First-principles data

| crystal | symmetry | functional | remark | energy of mixing from Ba2ZrTiO6 and Sr2ZrTiO6 in the P4mm structure [meV/atom] |
|---|---|---|---|---|
| BaO6SrTiZr | Pmm2 | GGA-PBEsol | doubtful: the cell and its end members may not have kept one structure | 3.629 |